Calculated properties

We ran rev-vdW-DF2//r2SCAN+rVV10 on the reaction O-H* + O-Co(C5H5)* → (O)2Co* + CpH (later ligand exchange; following O-H* + CoCp2 → O-Co(C5H5)* + CpH; the grafted Co is bonded to one O and one OH of the surface) on amorphous SiO2 with 4.1 OH per nm² (1.45 nm² cell) (remark: r2SCAN+rVV10 missed its lab check on barriers; a spin crossing wasn't calculated; one patch of a glass that a learned potential made) and found that its reaction barrier is 1.50 eV, its barrier for the back reaction of the adsorbed products is 0.63 eV and its overall activation energy, largest rise from any state to a later one, with desorption included is 2.13 eV.

We ran HSE06-D3(BJ)//r2SCAN+rVV10 with a CCSD(T) cluster correction on the reaction SiH4(g) → SiH3* + H* (dissociative adsorption) at the two atoms of one dimer (bare Si and bare Si) on otherwise Cl-covered Si(001)-2×1 (2.36 nm² cell) (remark: r2SCAN+rVV10 missed its lab check on barriers) and found that its forward reaction barrier from the adsorbed state is 0.36 eV, its relative energy of the transition state (zero = separated reactants) is -0.16 eV and its activation energy for the back reaction is 2.24 eV.

When the reaction N-H* + Ir(acac)3 → N-Ir(acac)2* + Hacac (first ligand exchange) on β-Si3N4(0001) bearing 6.0 NH2 groups and 6.0 NH groups per nm² (1.50 nm² supercell) is calculated with HSE06-D3(BJ)//r2SCAN+rVV10 (remark: r2SCAN+rVV10 missed its lab check on barriers), the forward reaction barrier from the adsorbed state is 1.89 eV, the reverse activation barrier with an intermediate as starting state is 1.53 eV and the overall activation energy, largest rise from any state to a later one, with desorption included is 1.90 eV.